{"compound": "C₁₁H₁₆N₂O₃", "space_group": "P1̄", "method": "r²SCAN+rVV10", "2p-projected electron count per N site in the occupied bands": 2.9, "centre of gravity of the occupied N 2p states with respect to the top of the valence band [eV]": -5.36}
{"compound": "La₂IrAgAl", "space_group": "P2₁/m", "method": "r²SCAN", "4d-projected electron count per Ag site in the occupied bands": 9.7, "centre of gravity of the occupied Ag 4d states with respect to the Fermi energy [eV]": -5.32, "3p-projected electron count per Al site in the occupied bands": 2.2, "centre of gravity of the occupied Al 3p states with respect to the Fermi energy [eV]": -2.67}
{"compound": "BaFeGa₃", "space_group": "Pm3̄m", "method": "r²SCAN", "4p-projected electron count per Ga site in the occupied bands": 2.2, "centre of gravity of the occupied Ga 4p states with respect to the Fermi energy [eV]": -2.81}
{"compound": "C₁₀H₁₁NO₂", "space_group": "P2₁", "method": "r²SCAN+rVV10", "2p-projected electron count per N site in the occupied bands": 3.5, "centre of gravity of the occupied N 2p states with respect to the top of the valence band [eV]": -3.20}